Formula  Symmetry  Case  Method  Remark  ²⁹Si HFC A$_{xx}$ (principal value of smallest magnitude) [MHz]  ²⁹Si principal hyperfine coupling constant (intermediate in magnitude) [MHz]  ²⁹Si HF tensor principal value A$_{ii}$ (largest in magnitude) [MHz]
diamond cubic Si  Fd-3m  Tl on Si's site, charge 0, spin 1/2, about C3v symmetry, nucleus: Si with 4 Si at 2.33 to 2.36 Å, 2.33 Å from the atom with the most spin, mean of 3 alike  HSE  probably depends on the cell's size; the isotropic part lacks core polarization  -0.61  6.93  7.81
beta-Si$_3$N$_4$  -  N self-interstitial, charge -2, spin 1/2, about C1 symmetry, nucleus: Si with 5 N at 1.77 to 1.86 Å, 1.79 Å from the atom with the most spin  HSE  this charge is never the stable one; the isotropic part lacks core polarization  35.5  44.1  47.4
low quartz (SiO$_2$)  -  Au substitutional on Si, charge -2, spin 1/2, about C1 symmetry, nucleus: Si with 4 O at 1.56 to 1.65 Å, 3.35 Å from the atom with the most spin  HSE  the isotropic part lacks core polarization  -3.58  -4.08  -9.76
4H-SiC  P63mc  Cl on C's site, 4H polytype, charge 0, spin 1/2, on the hexagonal site of C, about Cs symmetry, nucleus: Si with 4 C at 1.88 to 1.91 Å and 1 Si at 2.64 Å, 2.64 Å from the atom with the most spin, mean of 2 alike  HSE  the isotropic part lacks core polarization  -20.3  -20.4  -23.9
zinc-blende Si$_{0.5}$Ge$_{0.5}$  -  Si self-interstitial, an ordered alloy, charge -1, spin 1/2, about C1 symmetry, nucleus: Si with 1 Si at 2.37 Å and 3 Ge at 2.41 to 2.42 Å, 2.92 Å from the atom with the most spin  HSE  the state is in doubt; probably depends on the cell's size; the isotropic part lacks core polarization  -121  -122  -130
sinoite (Si$_2$N$_2$O)  -  P substitutional on Si, charge -2, spin 1/2, about C1 symmetry, nucleus: Si with 1 O at 1.62 Å and 3 N at 1.71 to 1.72 Å, 2.73 Å from the atom with the most spin  HSE  this charge is never the stable one; the isotropic part lacks core polarization  -21.5  -21.9  -26.9